{"compound": "Al1 B4 N4 P1", "space_group": "R3m", "system": "+2.4% shear strain between [11-20] and [1-100]", "method": "PET-OMat-S (machine-learned potential)", "total energy per atom referenced to zero strain [meV/atom]": 1.984, "stress in shear [GPa]": 3.202}
{"compound": "Cd1 Hg1 S2", "space_group": "P3m1", "system": "-1.2% biaxial strain in the (0001) plane", "method": "PBEsol", "total energy per atom referenced to zero strain [meV/atom]": 2.339, "mean biaxial stress (tension positive) [GPa]": -1.157}
{"compound": "Al1 Ga1 N2", "space_group": "Cm", "system": "+2.25% uniaxial strain along [100], other dimensions held", "method": "PBEsol", "total energy per atom referenced to zero strain [meV/atom]": 5.854, "applied uniaxial stress (σ > 0 for tension) [GPa]": 7.539}
{"compound": "Hg2 S2 Te3 Zn3", "space_group": "R3m", "system": "+1.5% shear strain between [1-100] and [11-20]", "method": "Stillinger-Weber (force field)", "total energy per atom referenced to zero strain [meV/atom]": 0.445, "stress in shear [GPa]": 0.355}
{"compound": "CuAu-type copper indium disulfide", "system": "-1.5% biaxial strain in the (110) plane", "method": "r²SCAN", "total energy per atom referenced to zero strain [meV/atom]": 2.224, "mean biaxial stress (tension positive) [GPa]": -1.129}
{"compound": "Zn2GaPN4", "space_group": "I-4", "system": "+2% biaxial strain in the (001) plane", "method": "PET-MAD-S 1.6 (machine-learned potential)", "total energy per atom referenced to zero strain [meV/atom]": 6.339, "mean biaxial stress (tension positive) [GPa]": 4.690}
{"compound": "NBrCl", "space_group": "P-1", "system": "+2.4% biaxial strain in the (100) plane", "method": "rVV10", "total energy per atom referenced to zero strain [meV/atom]": 1.362, "mean biaxial stress (tension positive) [GPa]": 0.324}
{"compound": "2H-SnS2", "space_group": "P-3m1", "system": "+0.8% uniaxial strain along [11-20]", "method": "PET-OMat-S+D3(BJ) (machine-learned potential)", "total energy per atom referenced to zero strain [meV/atom]": 0.526, "applied uniaxial stress (σ > 0 for tension) [GPa]": 0.897}
{"compound": "rhombohedral C3S", "space_group": "R3m", "system": "+1% uniaxial strain along [0001], other dimensions held", "method": "PET-MAD-S 1.6+D3(BJ) (machine-learned potential)", "total energy per atom referenced to zero strain [meV/atom]": 0.741, "applied uniaxial stress (σ > 0 for tension) [GPa]": 1.720}
{"compound": "AlBN2", "space_group": "P-4m2", "system": "-0.75% biaxial strain in the (110) plane", "method": "BLYP", "total energy per atom referenced to zero strain [meV/atom]": 1.432, "mean biaxial stress (tension positive) [GPa]": -3.544}
{"compound": "Li1 P3 Si2", "space_group": "Imm2", "system": "+1.5% shear strain between [001] and [100]", "method": "r²SCAN", "total energy per atom referenced to zero strain [meV/atom]": 0.627, "stress in shear [GPa]": 0.700}
{"compound": "AuInTe2", "space_group": "P1", "system": "+0.8% biaxial strain in the (001) plane", "method": "r²SCAN", "total energy per atom referenced to zero strain [meV/atom]": 0.693, "mean biaxial stress (tension positive) [GPa]": 0.418}
{"compound": "PbBrI", "space_group": "R-3m", "system": "+2% biaxial strain in the (0001) plane, other dimensions held", "method": "rVV10", "total energy per atom referenced to zero strain [meV/atom]": 3.954, "mean biaxial stress (tension positive) [GPa]": 0.775}
{"compound": "O6 Pb1 Sn2 Sr1", "space_group": "R3", "system": "+0.8% uniaxial strain along [0001]", "method": "r²SCAN", "total energy per atom referenced to zero strain [meV/atom]": 0.196, "applied uniaxial stress (σ > 0 for tension) [GPa]": 0.513}
{"compound": "Cs1 F6 Na1 Se1", "space_group": "P312", "system": "-1% biaxial strain in the (0001) plane", "method": "r²SCAN", "total energy per atom referenced to zero strain [meV/atom]": 0.485, "mean biaxial stress (tension positive) [GPa]": -0.389}
{"compound": "potassium hexafluoroarsenate(V) (KAsF6)", "space_group": "R-3", "system": "+1.5% uniaxial strain along [0001]", "method": "LDA", "total energy per atom referenced to zero strain [meV/atom]": 0.621, "applied uniaxial stress (σ > 0 for tension) [GPa]": 1.014}
{"compound": "chalcopyrite cadmium silicon diphosphide", "system": "+0.5% uniaxial strain along [100]", "method": "r²SCAN", "total energy per atom referenced to zero strain [meV/atom]": 0.137, "applied uniaxial stress (σ > 0 for tension) [GPa]": 0.415}
{"compound": "As5 Ga1 In4", "space_group": "Imm2", "system": "-1% uniaxial strain along [100]", "method": "PET-OMAD-S (machine-learned potential)", "total energy per atom referenced to zero strain [meV/atom]": 0.595, "applied uniaxial stress (σ > 0 for tension) [GPa]": -0.714}
{"compound": "Zr2N2S", "space_group": "P-3m1", "system": "-0.8% uniaxial strain along [0001]", "method": "MACE-MPA-0+D3(BJ) (machine-learned potential)", "total energy per atom referenced to zero strain [meV/atom]": 0.701, "applied uniaxial stress (σ > 0 for tension) [GPa]": -1.931}
{"compound": "Ge7 Si3", "space_group": "R3m", "system": "-1% biaxial strain in the (0001) plane", "method": "GFN1-xTB (tight binding)", "total energy per atom referenced to zero strain [meV/atom]": 2.313, "mean biaxial stress (tension positive) [GPa]": -1.584}
{"compound": "Cd1 Hg2 Se5 Zn2", "space_group": "R3m", "system": "+3.6% biaxial strain in the (0001) plane, other dimensions held", "method": "r2SCAN+D4", "total energy per atom referenced to zero strain [meV/atom]": 24.30, "mean biaxial stress (tension positive) [GPa]": 3.820}
{"compound": "As1 La2 Nb1 O8", "space_group": "I-4m2", "system": "+2% biaxial strain in the (100) plane, other dimensions held", "method": "PBEsol", "total energy per atom referenced to zero strain [meV/atom]": 11.29, "mean biaxial stress (tension positive) [GPa]": 5.508}
{"compound": "alpha-PbO2-type germanium(IV) oxide", "system": "+1.5% biaxial strain in the (001) plane, other dimensions held", "method": "PET-MAD-S 1.6+D3(BJ) (machine-learned potential)", "total energy per atom referenced to zero strain [meV/atom]": 7.034, "mean biaxial stress (tension positive) [GPa]": 7.958}
{"compound": "beryllium monoxide (BeO)", "space_group": "I4/m", "system": "+4.5% biaxial strain in the (001) plane, other dimensions held", "method": "r²SCAN", "total energy per atom referenced to zero strain [meV/atom]": 39.00, "mean biaxial stress (tension positive) [GPa]": 16.05}